a-SiO2 slab with 4.1 surface OH per nm², MoCl5 adsorbed on a full inhibitor layer of methanesulfonic acid (bound by MeSO3H + OH* → CH3SO3* + H2O; 3.4 per nm²), 1.45 nm² cell, gas at 10 Pa
functional: transition-state theory on rev-vdW-DF2//r2SCAN+rVV10
remark: not checked against measurements; one patch of a glass that a learned potential made; the slab has a lower form; with estimated vibrations
base-10 logarithm of the equilibrium fractional coverage of the intact adsorbate at 400 °C, without reactions: -9.4